Ba2AgO6I [R-3], neutral Ag vacancy, 40-atom cell, from the pure elements | r²SCAN | defect formation energy: 0.74 eV
In<sub>3</sub>Ga<sub>2</sub>AlAs<sub>6</sub> [Pm, No. 6], Ga<sub>i</sub> (q = 0), 24-atom cell, chemical potentials of the pure elements | r2SCAN+D4 (remark: doubtful) | defect formation energy: 2.68 eV
ordered YSc<sub>0.5</sub>Ga<sub>0.5</sub>N<sub>2</sub> [C2/m, No. 12], Sc<sub>Ga</sub> (q = 0), 32-atom cell, chemical potentials of the pure elements | DFT-LDA (remark: doubtful: it includes the strain energy of another functional's geometry) | defect formation energy: -4.31 eV
tin sesquiselenide [R-3m, No. 166], Sn<sub>i</sub> (q = 0), 35-atom cell, Sn-rich growth conditions | DFT-LDA (remark: doubtful: it includes the strain energy of another functional's geometry) | defect formation energy: 0.51 eV
PdAg<sub>2</sub>F<sub>6</sub> [P-31m, No. 162], Pd<sub>Ag</sub> (q = 0), 27-atom cell, chemical potentials of the pure elements | r²SCAN | defect formation energy: 0.88 eV
Ba<sub>6</sub>Ga<sub>5</sub>O [R-3c, No. 167], V<sub>Ga</sub> (q = 0) (4-fold site), 24-atom cell, chemical potentials of the pure elements | rev-vdW-DF2 | defect formation energy: 1.82 eV
CaSnN2 [I-42d], neutral Sn interstitial, 32-atom cell, from the pure elements | r2SCAN+SOC (remark: doubtful: it includes the strain energy of another functional's geometry) | defect formation energy: 5.62 eV
indium(III) nitride, V<sub>In</sub> (q = 0), 36-atom cell, In-rich growth conditions | DFT-LDA (remark: doubtful: it includes the strain energy of another functional's geometry) | defect formation energy: 6.81 eV